Simulation summary

GGA-PBE predicts that MgAl (R-3m) has a bulk modulus of 53 GPa.
PET-MAD-S 1.6 (machine-learned potential) predicts that ordered MgS₀.₆Se₀.₄ (R3m) has a bulk modulus of 53 GPa.
MACE-MPA-0 (machine-learned potential) predicts that α-Sc has a bulk modulus of 39 GPa. Measurements on it find a bulk modulus of 56.6 GPa (α, close-packed hexagonal, 300 K).
vdW-DF-C09 gives YH₂F (P4/mmm) a bulk modulus of 48 GPa.
DFT-LDA gives fcc Ni a bulk modulus of 259 GPa. Measurements on it find a bulk modulus of 183 GPa (polycrystal, 293 K).
GGA-PBEsol predicts that TiO₂ (Fd3̄m) has a bulk modulus of 112 GPa. In the lab, TiO2 (rutile, P42/mnm) shows a bulk modulus of 215.5 GPa (adiabatic, ultrasonic).
SevenNet-0+D3(BJ) (machine-learned potential) predicts that ordered Ga₀.₈Al₀.₂P₀.₂As₀.₈ (R3m) has a bulk modulus of 69 GPa.
GGA-PBEsol predicts that YB2 (P6/mmm) (on the lattice of ScB2) has a bulk modulus of 296 GPa.
SevenNet-0 (machine-learned potential) predicts that zincblende Sn₀.₅Ge₀.₅ has a bulk modulus of 41 GPa.
PET-MAD-S 1.6 (machine-learned potential) predicts that ordered AlSb₀.₂₅P₀.₇₅ (P4̄3m) (fixed Al₄AsP₃ cell) has a bulk modulus of 92 GPa.
GFN1-xTB (tight binding) gives rocksalt TiC (Fm3̄m) a bulk modulus of 273 GPa. Experimentally, it has a bulk modulus of 242 GPa (NaCl structure, from elastic constants).
MACE-MPA-0 (machine-learned potential) gives AlBN₂ (P3m1) a bulk modulus of 226 GPa.